First-principles data

| Formula | Symmetry | Case | Method | Substitution energy E_sub [eV] |
|---|---|---|---|---|
| UGa3 | Pm-3m | Pb substituting for Ga, 1 in 24 | HSE06 | 0.79 |
| Ga₄AuPt₃Sr₂ | C222 | Si at the Ga position (site 2 of 3), on 1 of 12 sublattice sites | r2SCAN | -0.01 |